[r²SCAN] Zr2PbN (P63/mmc): mass density = 9.36 g/cm3, signed distance to the hull of all other phases (positive above) = 44 meV/atom, energy of cohesion = 5.84 eV atom⁻¹, DOS at the Fermi level = 0.46 per eV per atom
[r²SCAN] GdCo2 (Fd-3m): mass density = 9.74 g/cm3, signed distance to the hull of all other phases (positive above) = 8 meV/atom, energy of cohesion = 4.57 eV atom⁻¹, DOS at the Fermi level = 1.01 per eV per atom; vs observed: density = 9.7 g/cm³ (Laves phase)
[r²SCAN] TaNbO4 (C2/m): mass density = 6.90 g/cm3, signed distance to the hull of all other phases (positive above) = 58 meV/atom, energy of cohesion = 7.11 eV atom⁻¹
[r²SCAN] TbZnAl (No. 194): mass density = 6.71 g/cm3, signed distance to the hull of all other phases (positive above) = 10 meV/atom, DOS at the Fermi level = 0.60 per eV per atom
[r²SCAN+rVV10] Li₂SnTeO₆ (No. 34): mass density = 5.48 g/cm3, signed distance to the hull of all other phases (positive above) = -12 meV/atom, energy of cohesion = 4.44 eV atom⁻¹
[r²SCAN] Sr₂ZnO₃ (No. 15): mass density = 5.30 g/cm3, signed distance to the hull of all other phases (positive above) = 10 meV/atom, energy of cohesion = 4.79 eV atom⁻¹
[r²SCAN+rVV10] CsLaCdTe3 (Cmcm): mass density = 5.40 g/cm3, signed distance to the hull of all other phases (positive above) = -20 meV/atom, energy of cohesion = 3.68 eV atom⁻¹; vs observed: density = 5.404 g/cm³ (orthorhombic, calculated from X-ray cell)
[r²SCAN+U] Li₄Ni₃Ti₅O₁₆ (No. 10): mass density = 4.03 g/cm3, signed distance to the hull of all other phases (positive above) = 32 meV/atom
[r²SCAN] Ni₂Pd (No. 71): mass density = 10.20 g/cm3, signed distance to the hull of all other phases (positive above) = 57 meV/atom, energy of cohesion = 4.40 eV atom⁻¹, DOS at the Fermi level = 1.31 per eV per atom
[r²SCAN] LaPd2Ge2 (I4/mmm): mass density = 8.47 g/cm3, signed distance to the hull of all other phases (positive above) = -27 meV/atom, energy of cohesion = 4.86 eV atom⁻¹, DOS at the Fermi level = 0.52 per eV per atom
[r²SCAN] TmCuMo2O8 (C2/c): mass density = 6.77 g/cm3, signed distance to the hull of all other phases (positive above) = 5 meV/atom
[r²SCAN] CaZnSi₃O₈ (No. 2): mass density = 3.13 g/cm3, signed distance to the hull of all other phases (positive above) = 4 meV/atom, energy of cohesion = 6.01 eV atom⁻¹
[r²SCAN+rVV10] orthorhombic perovskite LaGaO₃: mass density = 7.25 g/cm3, energy of cohesion = 6.18 eV atom⁻¹; vs observed: density = 7.208 g/cm³ (perovskite, from unit-cell volume)
[r²SCAN] TiW (Pm-3m): mass density = 12.15 g/cm3, energy of cohesion = 6.19 eV atom⁻¹, DOS at the Fermi level = 1.71 per eV per atom
[r²SCAN+rVV10] AgHg2SbF6 (P-31m): mass density = 7.91 g/cm3, signed distance to the hull of all other phases (positive above) = 16 meV/atom, energy of cohesion = 3.06 eV atom⁻¹, DOS at the Fermi level = 0.08 per eV per atom
[optB86b-vdW] CrB-type SrSi (No. 63): mass density = 3.54 g/cm3, signed distance to the hull of all other phases (positive above) = -48 meV/atom, DOS at the Fermi level = 0.36 per eV per atom; vs observed: density = 3.39 g/cm³ (CrB type (CaSi isotype), single crystal)
[r²SCAN] NiAs-type TiAs: mass density = 5.78 g/cm3, signed distance to the hull of all other phases (positive above) = 7 meV/atom, energy of cohesion = 4.83 eV atom⁻¹, DOS at the Fermi level = 0.80 per eV per atom
[r²SCAN] Y5HfIr6 (Cmmm): mass density = 12.61 g/cm3, signed distance to the hull of all other phases (positive above) = 14 meV/atom, energy of cohesion = 6.69 eV atom⁻¹, DOS at the Fermi level = 0.34 per eV per atom
[r²SCAN+rVV10] AuBe5-type HfNi₅: mass density = 10.93 g/cm3, signed distance to the hull of all other phases (positive above) = 22 meV/atom, energy of cohesion = 5.52 eV atom⁻¹, DOS at the Fermi level = 0.72 per eV per atom
[r²SCAN+rVV10] Cu₂ZnSiTe₂S₂ (No. 1): mass density = 5.19 g/cm3, signed distance to the hull of all other phases (positive above) = 48 meV/atom, energy of cohesion = 3.64 eV atom⁻¹
[r²SCAN+rVV10] Ag₂CdSnTe₃S (No. 8): mass density = 5.82 g/cm3, signed distance to the hull of all other phases (positive above) = 51 meV/atom, energy of cohesion = 2.96 eV atom⁻¹
[r²SCAN] Ba₂Sc₂O₅ (No. 55): mass density = 5.24 g/cm3, signed distance to the hull of all other phases (positive above) = 18 meV/atom, energy of cohesion = 6.34 eV atom⁻¹
[r²SCAN] Ta2Si (Pnma): mass density = 13.30 g/cm3, energy of cohesion = 7.44 eV atom⁻¹, DOS at the Fermi level = 0.31 per eV per atom; vs observed: Ta2Si (C16, I4/mcm): density = 13.5 g/cm³ (calculated from lattice constants)
[r²SCAN+rVV10] osarsite (OsAsS): mass density = 10.11 g/cm3, signed distance to the hull of all other phases (positive above) = -45 meV/atom, energy of cohesion = 5.37 eV atom⁻¹; vs observed: density = 10.07 g/cm³ (arsenopyrite type, 298 K, X-ray density)